{"formula": "amorphous In-Zn oxide (In:Zn = 1:1)", "case": "O atom (neighbours Zn at 2.05 Å (which has 5 O), In at 2.11 Å (4 O), In at 2.28 Å (6 O), In at 2.32 Å (4 O); 2.62 Å from the defect) at an O vacancy holding two H (charge 0; as two H on metals; the missing O was bonded to 4 In; nearest metals In at 2.1 Å, In at 2.2 Å, In at 2.2 Å, In at 2.3 Å and Zn at 3.5 Å)", "xc": "LAK ΔSCF on r²SCAN geometries", "remark": "not checked against measurements; a learned potential made the glass", "XPS chemical shift ΔE_b of the O 1s level relative to its mean in the defect-free film [eV]": 0.03}
{"formula": "inward transport of nitrogen atoms at the (10-10)-oriented ruthenium surface", "case": "1.4 N atoms/nm², from the lowest-energy site within 2.15 Å below the surface to the lowest-energy site at a depth of 2.15–4.3 Å", "xc": "BEEF-vdW on rescaled rev-vdW-DF2 geometries", "overall energy barrier without zero-point correction [eV]": 2.15}
{"formula": "interstitial hydrogen near the interface of a pseudomorphic Si0.75Ge0.25 layer on Si(001)", "case": "interface 1, 6.8 Å deep in Si, 2 bonded Si neighbours when charged +1, 1 when charged -1", "xc": "r2SCAN", "remark": "one site in one model; a metastable level in HSE06; the same calculation in HSE06 missed its lab check", "Fermi level position above the Si0.75Ge0.25 VBM where the stable charge state changes between +1 and 0 [eV]": 0.36, "Fermi level position above the Si0.75Ge0.25 VBM where the stable charge state changes between 0 and -1 [eV]": 0.24}
{"formula": "bare AlN(10-10)", "case": "surface Al atom (bonded to 3 N, and to Cl of the adsorbate; 0.1 Å above the adsorbate-free surface's top heavy atom) beside reacted SiCl4 (split into Cl3Si (on Al and N) and Cl (on Al)), coverage 1.08 per nm²", "xc": "r²SCAN ΔSCF on r²SCAN+rVV10 geometries", "remark": "its lab check passed, but had no case like this; its calibration, in a metal, may not carry over; other products may be lower", "Al 2p3/2 core-electron binding energy (CEBE) from the adsorbate-free substrate's vacuum level on a scale anchored to one measured line [eV]": 78.73}
{"formula": "low quartz (silicon(IV) oxide)", "case": "Hg_Si defect, total spin moment of 1 μB in the -1 charge state and 0 μB in the -2 charge state, with a metastable structure in the -2 charge state", "xc": "DD-r²SCAN", "remark": "such values missed their lab check", "lattice relaxation energy in charge state -1, starting from the relaxed structure of charge state -2 [eV]": 1.21, "Huang–Rhys factor S for relaxation in charge state -1 from the geometry of charge state -2": 45, "effective phonon frequency ħΩ for charge state -1 in the -1/-2 configuration coordinate diagram [meV]": 21, "lattice relaxation energy in charge state -2, starting from the relaxed structure of charge state -1 [eV]": 1.47, "Huang–Rhys factor S for relaxation in charge state -2 from the geometry of charge state -1": 53, "effective phonon frequency ħΩ for charge state -2 in the -1/-2 configuration coordinate diagram [meV]": 23}
{"formula": "amorphous InGaZnO4 surface with OH at an areal density of 6.9 nm⁻²", "case": "surface Zn atom (bonded to 3 O, and to S of the adsorbate; 3.3 Å below the adsorbate-free surface's top heavy atom) beside reacted H2S (split into SH (on Zn) and H (on O)), adsorption density 0.86 nm⁻²", "xc": "r²SCAN+rVV10", "remark": "one small patch, and a learned potential made the glass; the surface is metastable, as it has a lower form; other products may be lower", "shortest Zn–O bond [Å]": 1.91, "longest Zn–O bond [Å]": 2.18, "Zn–S bond length to the adsorbate [Å]": 2.28}
{"formula": "tetragonal lead(II) titanate", "sg": "P4mm", "case": "Ge_Pb defect, best-case growth conditions for incorporation, μ_Ge = -0.16 eV and μ_Pb = 0 eV with the elemental standard states as zero", "xc": "r²SCAN with HSE06 band edges", "remark": "not checked against measurements", "formation energy (charge +2, Fermi level at VBM) [eV]": -0.89, "formation energy (charge +1, Fermi level at VBM) [eV]": 0.01, "formation energy (charge 0, Fermi level at VBM) [eV]": 0.96, "defect formation energy with E_F halfway between the VBM and CBM [eV]": 0.96}
{"formula": "a-HfO2 slab with 6.7 surface OH per nm²", "case": "reaction Hf(NMe2)4 → HfC8H24N4(H)* (in which the surface's O-H bond parts, with what it took from the surface in brackets; Hf(NMe2)4 = tetrakis(dimethylamido)hafnium) at a full inhibitor layer of aniline (bound by aniline + OH* → C6H6N* + H2O; 4.2 per nm²), less one molecule per cell,, in-plane cell area 1.19 nm²", "xc": "ωB97M-V//r²SCAN+rVV10", "remark": "not checked against measurements; one patch of a glass that a learned potential made", "ΔE, separated reactants → adsorbed products [eV]": -1.45}
{"formula": "TiN(100) (clean surface)", "case": "C atom (bonded to 2 H and 2 C; one of 2 alike) of intact adsorbed 3-hexyne, adsorption density 0.86 nm⁻²", "xc": "r²SCAN ΔSCF on r²SCAN+rVV10 geometries", "remark": "its lab check passed, but had no case like this; a bond of the surface opens; the hole is probably overscreened in this small cell", "E_B(C 1s) (E_F = 0, calibrated to one experimental line) [eV]": 285.68}
{"formula": "reaction CH3OH* + F* → CH3O* + HF* on the Mo(321) surface", "xc": "optB88-vdW//rev-vdW-DF2", "remark": "the same calculation in rev-vdW-DF2 missed its lab check", "activation energy E_a (reference: reactants adsorbed separately) [eV]": 0.75}
{"formula": "a-Al2O3 slab with 7.2 surface OH per nm²", "case": "reaction OctPO3H2 → C8H18O3P* + H* (by O-H scission; OctPO3H2 = octylphosphonic acid), at a gas pressure of 10 Pa, in a 2.22 nm² simulation cell", "xc": "transition-state theory on r²SCAN+rVV10", "remark": "this method missed its lab check on sticking probabilities; one patch of a glass that a learned potential made; other bonds change too; the slab has a lower form", "lg(k_rev/s⁻¹), T = 250 °C": 8.5}
{"formula": "magnesium monoxide (MgO)", "sg": "Fm-3m", "case": "Pt_Mg defect", "xc": "G₀W₀@r²SCAN + r²SCAN relaxation energies", "remark": "spin-orbit coupling matters here, and is left out; less sure for a partly filled d or f shell; the host's gap may be too narrow; not converged with the cell's size; not checked against measurements", "(2-/-) CTL above the VBM [eV]": 6.18}